Compound & Space group & Functional & Formation energy per atom [eV/atom] \\
\hline
In₂PSb & P4̄m2 & PBEsol & 0.11 \\